Computed values

Al3Ag, (11-20) thin film, approx. thickness 10 Å, Hg instead of the outermost Ag; DFT-PBEsol; electronic density of states near the Fermi level (within about 0.2 eV): 0.440 states/eV per atom